{"compound": "SnS", "space_group": "I-4", "method": "r²SCAN+rVV10", "shear modulus G [GPa]": 14, "Young's modulus (Y) [GPa]": 34, "observed": "SnS (Pnma): shear modulus 14.5 GPa (ultrasonic pulse echo), Young's modulus 39.6 GPa (ultrasonic pulse echo)"}
{"compound": "N7Sn8Ti13", "space_group": "R-3m", "method": "DFT (r2SCAN)", "ΔH_f [eV per atom]": -1.09}
{"compound": "HfNb3O13Pb3Tl", "space_group": "R3", "method": "DFT (r2SCAN)", "shear modulus G [GPa]": 53, "Young's modulus (Y) [GPa]": 136}
{"compound": "Ba2HfKO7Ta", "space_group": "P4/mmm", "method": "hybrid DFT (HSE06)", "computed energy gap [eV]": 2.29}
{"compound": "C13Co4GeO13", "space_group": "P-1", "method": "r²SCAN+rVV10", "bulk elastic modulus [GPa]": 10}
{"compound": "Ge16Hf6ScTa(011)", "space_group": "Cmm2", "method": "DFT (r2SCAN)", "remark": "on the second side of (011), next to Ge and Ta", "E_ads(dissociated H2, adjacent fragments, r2SCAN) [eV]": -0.15}
{"compound": "AlO4V", "space_group": "R-3", "method": "r²SCAN+rVV10", "cell volume per atom [Å^3/atom]": 11.7}
{"compound": "GeLiMgS3", "space_group": "P-31m", "method": "hybrid DFT (HSE06)", "computed energy gap [eV]": 3.20, "observed": "GeLiMgS3 (phase not stated): band gap 3.18 eV"}